According to PET-OMat-S (machine-learned potential), a Ta_Nb center in NbTl3Se4 in I-43m (1 in every 4 substituted) has an energy of substitution of -0.1 eV.

At the DFT-PBEsol level, a Sb_Ge center (next to 3 Ge and 1 Si) in Ge2Si in Pmn2_1 (1 in every 16 substituted) (remark: doubtful: it includes the strain energy of another functional's geometry) shows an energy of substitution of 0.9 eV.

According to DFT-PBE, Ga substituting for Si (site 2 of 2) in GeSi5N8 in I-4 (1 in 10) has an energy of substitution of 3.0 eV.

According to PET-OMat-S (machine-learned potential), Nb substituting for Zr in Pb2ZrTiO6 in P4mm (1 in 4) has an energy of substitution of 2.0 eV.

At the DFT (LDA) level, a Sb_Ge center (6-fold site) in Ge3Si3N8 in Imm2 (1 in every 6 substituted) (remark: doubtful: it includes the strain energy of another functional's geometry) shows an energy of substitution of 3.9 eV.

According to PET-MAD-S 1.6 (machine-learned potential), an Y_Lu center in Cu5Lu in I-4m2 ((001)-oriented, in-plane biaxial strain of -2%, 1 of 4 sites doped) has an energy of substitution of 0.1 eV.

According to SevenNet-l3i5+D3(BJ) (machine-learned potential), a Sb_Te center (site 2 of 3) in Mo4Se5Te3 in P3m1 (1 in every 9 substituted) has an energy of substitution of 0.5 eV.

At the DFT-r2SCAN level, Mo substituting for Fe in Heusler MnFe2Al in Fm-3m (1 in 16) (remark: not the ground state; doubtful) shows an energy of substitution of 0.2 eV.

At the optB88-vdW level, a W_Re center in RuReTi2 in Fm-3m (1 in every 8 substituted) (remark: doubtful: it includes the strain energy of another functional's geometry) shows an energy of substitution of 1.1 eV.

At the SevenNet-0 (machine-learned potential) level, Mn substituting for Ti (6-fold site) in Ti2NbCAs2 in P3m1 (1 in 8) shows an energy of substitution of 1.3 eV.

According to DFT-PBE, an In_Hf center in VHfO4 in Cmmm (1 in every 4 substituted) (remark: doubtful: it includes the strain energy of another functional's geometry) has an energy of substitution of 5.8 eV.

According to PET-OMat-S (machine-learned potential), a W_Ti center in SiTiN2 in R-3m (1 in every 7 substituted) has an energy of substitution of 2.9 eV.

At the DFT-PBE level, a Ta_Zr center in MoZrS3Te in P3m1 (1 in every 4 substituted) (remark: doubtful: it includes the strain energy of another functional's geometry) shows an energy of substitution of 1.1 eV.

According to DFT-PBEsol, a Ba_Y center in Y2NP in R-3m (1 in every 14 substituted) has an energy of substitution of 3.4 eV.

According to vdW-DF-cx, a Ta_Mo center (next to 6 Se) in MoSSe in P-6m2 (1 in every 8 substituted) (remark: doubtful: it includes the strain energy of another functional's geometry) has an energy of substitution of -0.1 eV.

According to DFT-PBEsol, Ag substituting for Ir in LaIrSi3 in I4mm (1 in 5) has an energy of substitution of 2.5 eV.

At the optB88-vdW level, Sb substituting for Se (next to 3 W) in WTaSe2Te2 in P3m1 (1 in 8) shows an energy of substitution of 1.8 eV.

According to PBE+D3, a S_N center (site 3 of 4) in Ge3N4 (germanium(IV) nitride) in P31c (1 in every 16 substituted) (remark: doubtful: it includes the strain energy of another functional's geometry) has an energy of substitution of 2.0 eV.

According to SevenNet-l3i5 (machine-learned potential), a Se_N center (next to 1 Al and 3 In) in AlInN2 in R3m (1 in every 14 substituted) has an energy of substitution of 1.9 eV.

At the DFT-PBE level, a Te_As center in B3As2Sb in Imm2 (1 in every 10 substituted) (remark: doubtful: it includes the strain energy of another functional's geometry) shows an energy of substitution of 2.2 eV.

At the SevenNet-l3i5 (machine-learned potential) level, Sn substituting for Hf in Hf2TiN3 in I4/mmm (1 in 10) shows an energy of substitution of 6.0 eV.

At the PET-OMat-S (machine-learned potential) level, a Cd_Pd center (site 1 of 3) in NiPd5 in P-3m1 (1 in every 20 substituted) shows an energy of substitution of -0.9 eV.

According to DFT-PBE, a Br_O center (site 2 of 3) in Ti3ZrO8 in C222 (1 in every 24 substituted) has an energy of substitution of 4.7 eV.

According to PET-OMat-S (machine-learned potential), a Si_P center (next to 3 Al and 1 In) in Al3InP2As2 in Pm (+2.4% biaxial strain in the (001) plane ({0001} of the parent hexagonal lattice), 1 in 8 substituted) has an energy of substitution of 1.7 eV.